DFT results

Calculations on a (010) slab of Mn2Rh3Ge (thickness t ≈ 13 Å (ordered-cell indices), Cr substitution at the outermost Mn sites) with PBEsol yield a work function Φ of 4.69 eV.
Calculations on CeRu2P2(100) in I4/mmm (8.0 Å thick layer) with HSE06 yield a work function Φ of 3.81 eV.
Calculations on LiReO3(11-20) in R3c (5.1 Å thick layer) with HSE06 yield a work function Φ of 4.16 eV.
Calculations on ZrAuCu(100) in I4mm (5.1 Å thick layer) with r2SCAN+SOC yield a work function Φ of 4.10 eV.
Calculations on Ti2MoAu(110) in P4/mmm (9.1 Å thick layer) with r2SCAN yield a work function Φ of 4.38 eV.
Calculations on W5Mo7(100) in C2/m (20.0 Å thick layer) with HSE06 yield a work function Φ of 4.69 eV.
With HSE06, we obtain for the (100) surface of Au5Cu4Ga2 in C2/m (8.6 Å film) a work function Φ of 4.49 eV.
With WC, we obtain for TaMn2Ge(110) in Fm-3m (8.3 Å thick layer) a work function Φ of 4.31 eV.
Calculations on Cr4N(110) in Fdd2 (9.4 Å thick layer) with HSE06 yield a work function Φ of 3.72 eV.
Calculations on a (0001) film of Fe2Co3 (about 8 Å thick ({111} on the underlying cubic axes), with Ni for the outermost Co) with PBEsol+SOC yield a work function Φ of 4.46 eV.
Calculations on HfZr3N2(010) in Amm2 (7.6 Å thick layer) with PBEsol yield a work function Φ of 3.38 eV.
With vdW-DF-cx, we obtain for the (110) surface of TiNb2C2 in C2/c (17.8 Å film) a work function Φ of 3.43 eV.